Simulation summary

We ran r2SCAN+rVV10 on the etch step NF3(g) → 2 F (each on 2 Rh) + F (on 3 Rh) + N (on 3 Rh) (NF3 breaking its N-F bond) on (111)-oriented rhodium with a clean surface (0.99 nm² surface cell) (remark: r2SCAN+rVV10's magnetism here may be an artefact) and found that its Bader charge on the reacting Rh atom in the transition state is 0.03 e, its Bader charge on the reacting N atom in the transition state is 0.62 e and its Bader charge on the reacting F atom in the transition state is -0.36 e.